Simulation summary

cyclo[CH2CH2CH2CH2CH]* + * → cyclo[CH2CH2CH2CHCH]* + H* on IrAl(110) (Al/Ir-terminated) / optB88-vdW//rev-vdW-DF2 (remark: not checked against measurements) / ΔrE for separately adsorbed species: -0.66 eV
bare W(110) surface, reaction MoCl5 → MoCl4* + Cl* at a full inhibitor layer of 2,2,6,6-tetramethyl-3,5-heptanedione (enol) (bound by Hthd → C11H19O2* + ½ H2; 1.3 per nm²), less one molecule per cell,, 1.48 nm² cell / r²SCAN+rVV10 (remark: not checked against measurements; other bonds change too) / adsorbed-product state energy with respect to the isolated reactants: -7.71 eV
dissociation of adsorbed PF2 into adsorbed PF and F on Co(0001) / rev-vdW-DF2 (remark: not checked against measurements) / ΔrE for separately adsorbed species: -0.10 eV
reaction MoH2(cyclo[CCHCHCHCH])(Cp)* → MoH2(Cp)* + cyclo[CCHCHCHCH]* on Mo(321) / RPBE//rev-vdW-DF2 (remark: this method puts whole depositions too far uphill) / ΔrE for separately adsorbed species: -0.90 eV
Cu(100) with 1.0 Cl/nm² on the terrace, etch step *CuCl + *Cl → CuCl2(g) (the Cu is an adatom, and takes Cl from the terrace), 1.01 nm² cell / RPBE//r²SCAN+rVV10 (remark: not checked against measurements) / surface reaction energy before product desorption: -0.14 eV
reaction dmbd* + O* → CH3C(CH)C(CH2)CH3* + OH* on Ru(10-15), dmbd: 2,3-dimethylbutadiene / RPBE//rev-vdW-DF2 (remark: not checked against measurements) / ΔrE for separately adsorbed species: 0.86 eV
otherwise clean Si(001)-2×1 with one C atom in the nearest like top site not bonded to the site, reaction SiH2* → SiH* + H* (decomposition of an adsorbed fragment; the group's H moves to a surface Si atom that is two bonds from its site) bridging the two atoms of one dimer (Si and Si), 2.36 nm² cell / RPBE//r²SCAN+rVV10 (remark: not checked against measurements; the path was followed in a higher electronic state) / reaction energy ΔE: 0.19 eV
the reaction BH3* → BH2* + H* on Rh(111) precovered with 7.0 Cl per nm², 1.01 nm² cell / r²SCAN+rVV10//rev-vdW-DF2 (remark: not checked against measurements; the slab's lower magnetic state isn't used) / ΔrE for separately adsorbed species: -0.39 eV
reaction cyclo[CH(SiI3)CHCHCHCH]* → cyclo[CH(SiI2)CHCHCHCH]* + I* on Si-terminated TiSi(210) (axes b < c < a) / optB88-vdW//rev-vdW-DF2 (remark: not checked against measurements) / ΔrE for separately adsorbed species: -1.19 eV
a-SiO2 with an OH site density of 4.1 sites/nm², reaction O-[C5H13O2Si]* + MoOCl4 → O-MoCl4(O[C5H13O2Si])* at a full inhibitor layer of trimethoxy(propyl)silane (bound by Si(nPr)(OMe)3 + H* → SiC5H13O2* + CH4O; 2.8 per nm²), less one molecule per cell,, 1.45 nm² cell / r²SCAN+rVV10 (remark: not checked against measurements; one patch of a glass that a learned potential made; the slab has a lower form) / adsorbed-product state energy with respect to the isolated reactants: 0.01 eV
a-HfO2 with an OH site density of 6.7 sites/nm², reaction O-H* + HfI4 → O-HfI3* + HI at a full inhibitor layer of trimethoxy(propyl)silane (bound by Si(nPr)(OMe)3 + H* → SiC5H13O2* + CH4O; 2.5 per nm²), less one molecule per cell,, 1.19 nm² cell / ωB97M-V//r²SCAN+rVV10 (remark: not checked against measurements; one patch of a glass that a learned potential made) / ΔE, separated reactants → separated products: -1.23 eV
SiBr3I* decomposition to SiBr2I* + Br* on the Si termination of C49-TiSi2(021) in the a < c < b cell setting / optB88-vdW//rev-vdW-DF2 (remark: not checked against measurements; the surface itself rearranges; a bond is so stretched that an adsorbate may be little more than its pieces) / ΔrE for separately adsorbed species: -1.42 eV
amorphous Si3N4 with 4.3 NH2 and 4.3 NH per nm², carrying the product of Ru(dmbd)(CO)3 → Ru(dmbd)(CO)2* + CO, reaction Ru(dmbd)(CO)2* + H2 → Ru(dmbd)(CO)(H2)* + CO (with the co-reactant's H-H bond parted), 1.16 nm² cell / optB88-vdW//r²SCAN+rVV10 (remark: not checked against measurements; its edge-sharing tetrahedra may be unusually reactive; one patch of a glass that a learned potential made; the slab has a lower form) / adsorbed-product state energy with respect to the isolated reactants: 1.34 eV / ΔE, separated reactants → separated products: 1.41 eV / energy cost of desorbing the volatile by-product: 0.07 eV
reaction PH* → H* + P* on Mo/N-terminated β-Mo2N(001) / RPBE//rev-vdW-DF2 (remark: not checked against measurements; the program warned about an electronic state) / ΔrE for separately adsorbed species: -0.46 eV
HCHO(ads) → CH2(ads) + O(ads) on Si-terminated tetragonal WSi2(112) / rev-vdW-DF2 (remark: not checked against measurements; the surface itself rearranges) / ΔrE for separately adsorbed species: -0.87 eV
the reaction Ir(CH2CCH2)* → Ir* + CH2CCH2* on Ir(111) / r²SCAN+rVV10//rev-vdW-DF2 (remark: this method puts whole depositions too far uphill) / ΔrE for separately adsorbed species: 0.12 eV
Al(CH3)3I* -> Al(CH3)3* + I* on γ-TiAl(110) with Al termination / RPBE//rev-vdW-DF2 (remark: this method puts whole depositions too far uphill) / ΔrE for separately adsorbed species: -0.07 eV
adsorbed NH3 + adsorbed O → adsorbed NH2 + adsorbed OH on Si-terminated CoSi2(111) / RPBE//rev-vdW-DF2 (remark: not checked against measurements) / ΔrE for separately adsorbed species: -0.51 eV
non-crystalline RuO2 skin on Ru(0001) carrying 3.8 OH groups per nm² (native oxide of ruthenium, modelled), reaction O-H* + WF6 → O-WF5* + HF, 1.57 nm² cell / r²SCAN+rVV10 (remark: not checked against measurements; one patch of a glass that a learned potential made; other bonds change too) / adsorbed-product state energy with respect to the isolated reactants: -0.35 eV / ΔE, separated reactants → separated products: -0.16 eV / energy cost of desorbing the volatile by-product: 0.20 eV
elementary step cyclo[C(CHCH3)CCHCHCH]_ads → cyclo[C(CHCH3)CCCHCH]_ads + H_ads at the Si-terminated NiSi2(111) surface / RPBE//rev-vdW-DF2 (remark: not checked against measurements) / ΔrE for separately adsorbed species: 0.46 eV
bond scission in CH2CHCH* yielding CHCHCH* + H* on hexagonal MoSi2(10-11) terminated by Si atoms / r²SCAN+rVV10//rev-vdW-DF2 (remark: not checked against measurements) / ΔrE for separately adsorbed species: -0.57 eV